formula  space group  method  absorption of a small sphere in water (400 to 700 nm) [μm²/μm³]  absorption of a small sphere in water (700 to 1350 nm) [μm²/μm³]
Y5RuPd2  Pbam  r²SCAN  17  6.1
Nb4CoAs  P4/mcc  r²SCAN  9.6  3.1
Ti5VC3  C2/m  r²SCAN  14  6.3
ScZrCS  P-6m2  r²SCAN  14  6.5
HfZrCu2Ge4  P4mm  r²SCAN  13  4.9
CaPdCuZn  R3m  r²SCAN  31  7.3
Hf2MoPd  P4/mmm  r²SCAN  13  5.6
CuAmSe2  P3m1  r²SCAN  8.8  12
YFe2Al2C  P4/mmm  r²SCAN  18  6.6
ScNb2B4  Immm  r²SCAN  12  5.8
HfZr3Fe4  P4/mmm  r²SCAN  11  4.2
La3Ag2Zn  P4/mmm  r²SCAN  25  6.0
Zr2IrPdCu2Al2  P-4m2  r²SCAN  13  5.6
discandium carbide  P63/mmc  r²SCAN  15  5.9
Au2MnAl  Fm-3m  r²SCAN  23  3.4
Zr4PtN2  Cmcm  r²SCAN  18  4.9